At the r2SCAN on r2SCAN+rVV10 geometries level, intact adsorbed TaCl5 on O-precovered Ru(0001) (0.25 ML, hcp sites, 2×2) (surface coverage 0.99 nm⁻²) shows a work function after adsorption of 5.73 eV.